Crystal, System, Functional, Remark, Mean Mo-Ta bond length between added atoms and the substrate [Å]
bcc Mo(110) under a thin melt-quenched Ta layer, "areal atomic density of layer 28 nm⁻², 2 samples averaged, 112 Å² periodic surface cell", DFT-r2SCAN, a learned potential made the layer; the samples are probably one ordered structure, 3.00